Simulation summary

CoMnScB2 (I-4m2, #119) by r²SCAN → CIE L* 79, CIE a* -2, CIE b* 2, metric chroma C*ab 3
InPt2Y (P2_1/m, #11) by r²SCAN → CIE L* 80, CIE a* 0.00, CIE b* 3, metric chroma C*ab 3
YAg6Ge2 (P4/mmm) by r²SCAN → CIE L* 82, CIE a* -1, CIE b* 13, metric chroma C*ab 13
Ni4Sc3Ge4 (Immm, #71) by r²SCAN → CIE L* 76, CIE a* -1, CIE b* 1, metric chroma C*ab 2
SnSbSe3 (P2_1/m, #11) by r2SCAN+rVV10 → CIE L* 75, CIE a* 1, CIE b* -1, metric chroma C*ab 2
Hf2RhZn (P4/mmm) by r²SCAN → CIE L* 79, CIE a* -2, CIE b* 5, metric chroma C*ab 6
ordered W0.5Mo0.5B (Pmc2_1, #26) by r²SCAN → CIE L* 82, CIE a* 1, CIE b* 5, metric chroma C*ab 5
NaAlGe (P4/nmm) by r²SCAN → CIE L* 72, CIE a* 1, CIE b* -10, metric chroma C*ab 10